Simulation summary

Compound & Symmetry & System & Theory & Surface energy γ [J m-2] \\
\hline
tetragonal Ba1 Cl2 F2 Pb1 (111) & #99 & - & r2SCAN & 0.36 \\
Ca7CuZn24O32 & P1 & (-111) surface & r2SCAN & 0.86 \\
palmierite-type Ba$_3$Nb$_2$O$_8$ (01$\bar{1}$2) & - & - & r2SCAN & 0.66 \\
cubic F6 Hf1 V1 (100) & #225 & - & r2SCAN & 0.47 \\
monoclinic F5 In1 Mg1 (11$\bar{2}$) & #15 & - & r2SCAN & 0.49 \\
Pd4PbSb3 & Imm2 & (001) surface & r2SCAN & 0.80 \\
tetragonal As2 Ce1 Pd2 (105) & #139 & - & r2SCAN & 0.83 \\
A15 Mo$_3$Ge (111) & - & - & r2SCAN & 2.76 \\
orthorhombic Ca1 Pt1 Zn2 (011) & #62 & - & r2SCAN & 0.90 \\
monoclinic Ga1 Mg2 N4 P1 (010) & #7 & - & r2SCAN & 1.63 \\
triclinic In5 Sb3 Sn1 Te1 (232) & #1 & - & r2SCAN & 0.44 \\
Na3Au2Bi3 & Cmcm & (010) surface & r2SCAN & 0.32 \\